LAK on r²SCAN geometries predicts that a Zn atom (bonded to 5 O; 3.68 Å from the defect) at interstitial H (charge -1; as H on metal; nearest metals Zn at 1.6 Å, Ga at 2.2 Å, Ga at 2.6 Å, Ga at 3.0 Å and Zn at 3.1 Å) in amorphous mixed oxide of indium, gallium and zinc in the atomic proportions 1:1:4 (remark: such values missed their lab check; a learned potential made the glass; usually not the lowest form at this charge; includes a lasting rearrangement of the glass) has a ⁶⁷Zn quadrupole coupling constant (C_Q) of 22.4 MHz.

DFT-HSE06 gives a vacancy–fluorine defect pair (V<sub>Ga</sub>–F<sub>N</sub>) in wurtzite GaN (space group #186) (energetically preferred configuration in each charge state) (remark: the spin is unsure; not checked against measurements) a (+1/0) charge transition level above the VBM at -1.5% hydrostatic volume change of 1.103 eV, a (+1/0) charge transition level above the VBM at +1.5% hydrostatic volume change of 1.137 eV, a CTL (+1/0) referenced to the valence band edge, -2% in-plane biaxial strain on (001) of 0.982 eV, a CTL (+1/0) referenced to the valence band edge, +2% in-plane biaxial strain on (001) of 1.087 eV, a (+1/0) charge transition level above the VBM at -1% strain under uniaxial stress along [100], most favorable defect orientation of 1.061 eV and a (+1/0) charge transition level above the VBM at +1% strain under uniaxial stress along [100], most favorable defect orientation of 1.101 eV.

r²SCAN with HSE06 band edges gives a substitutional silver impurity at the lithium site (Ag<sub>Li</sub>) in rhombohedral NbLiO<sub>3</sub> (space group #161) (remark: less sure for a partly filled d or f shell; a charge may not be stable; the host's gap is unsure) a (+3/+4) defect level above the top of the valence band of 1.20 eV, a (+3/+4) defect level below the bottom of the conduction band of 3.83 eV, a (+2/+3) defect level above the top of the valence band of 1.35 eV, a (+2/+3) defect level below the bottom of the conduction band of 3.68 eV, a (+1/+2) defect level above the top of the valence band of 1.85 eV and a (+1/+2) defect level below the bottom of the conduction band of 3.18 eV.

r²SCAN+rVV10//rev-vdW-DF2 gives CH<sub>3</sub>-precovered (7.9 nm⁻²), Si-terminated TaSi<sub>2</sub>(10-12) with adsorbed SiH<sub>4</sub> (surface cell area 1.53 nm²) (remark: the same calculation in rev-vdW-DF2 missed its lab check on clean surfaces; the surface itself rearranges; the layer rearranges into a higher form than its reference, and a lower one may exist; it may split as it lands; an adsorbed state may be short-lived; the layer has a lower arrangement that the search missed) a change in adsorption energy relative to the clean surface (positive = weaker binding) of -0.17 eV.

r²SCAN on r²SCAN+rVV10 geometries predicts that a surface Si atom (bonded to F and 3 Si, and to N of the adsorbate; 1.2 Å below the adsorbate-free surface's top heavy atom) beside intact adsorbed ZrCp(NMe2)3 on Si(100)-(2×1) with the dangling bond of every dimer atom saturated by one F (areal coverage of 0.85 per square nanometer) (remark: at best metastable, as a reacted form is lower) has an initial-state Bader charge of Si (no core hole) of 1.26 e and a Bader charge of Si with the core hole (hole charge included) of 0.16 e.

r²SCAN+rVV10 predicts that the reaction Si-O + H2S → Si-SH + H-O of one molecule with one Si-O bond in B/P co-doped amorphous silica (3 B and 2 P per 14 Si, Si<sub>28</sub>B<sub>6</sub>P<sub>4</sub>O<sub>75</sub> supercell) (precursor state, intact molecule beside a representative 1.62 Å bond in a 136° Si–O–Si bridge, target Si bound to 4 O, departing O to 2 Si) (remark: the glass is a bond-switching model) has a q<sub>Bader</sub>(attacked Si) of 3.26 e, a partial charge (Bader) on the leaving O of -1.64 e, a net Bader charge on the reacting molecule's S of 0.06 e and a net Bader charge on the transferring H of -0.01 e.

r²SCAN+rVV10 predicts that a shorted capacitor of polar (Pca21) ZrO2 (111) between Ru(0001) electrodes (6 cation planes thick, hcp Ru strained to fit the film, abrupt single-domain model, polarization counted from cubic fluorite, with 1/2 F added for each outermost cation at its top interface, at the top electrode) (remark: this method missed its lab check; rough, as the potential in the film isn't linear; includes any change in the interface's bonding) has an n-type SBH difference between polarization states (away from minus toward the electrode) of -0.28 eV and an effective interfacial screening length of -0.032 Å.

LAK on r²SCAN geometries predicts that an O atom (bonded to 3 Ga; 3.76 Å from the defect) at interstitial H (charge +1; as a hydroxyl; nearest metals Ga at 2.5 Å, Ga at 2.6 Å, Ga at 3.1 Å, Ga at 3.4 Å and Ga at 3.5 Å) in amorphous Ga-Zn oxide (Ga:Zn = 5:1) (remark: such values missed their lab check; a learned potential made the glass) has a ¹⁷O quadrupole coupling constant (C_Q) of 5.28 MHz.